{"compound": "two-atom system of uncharged Zr and Pb in free space", "system": "ΔE = E_pair − ΣE_atom, lowest electronic state identified", "method": "scalar-relativistic ωB97M-V", "remark": "not checked against measurements", "pair interaction energy at an interatomic distance of 0.35 Å [eV]": 11001.0, "pair interaction energy at an interatomic distance of 0.4 Å [eV]": 7579.1, "pair interaction energy at an interatomic distance of 0.45 Å [eV]": 5305.5, "pair interaction energy at an interatomic distance of 0.5 Å [eV]": 3797.5, "pair interaction energy at an interatomic distance of 0.6 Å [eV]": 2095.7, "pair interaction energy at an interatomic distance of 0.7 Å [eV]": 1232.6}
{"compound": "a 4-atom Ti cluster on α-cristobalite SiO2(101) with 4.9 single silanols per nm²", "system": "lowest form found, unreacted with the surface", "method": "HSE06+D3(BJ)//r2SCAN+rVV10", "remark": "the same calculation in r2SCAN+rVV10 missed its lab check; may include a change of the surface itself; rests on an intact structure that is metastable against reacting with the surface", "energy per atom to break the cluster up completely into isolated adatoms on the surface [eV]": 1.23, "per-atom atomization energy of the supported cluster, to free atoms and the bare surface [eV]": 2.23, "fragmentation energy, N → 2 + 2 atoms, both fragments adsorbed [eV]": 0.46}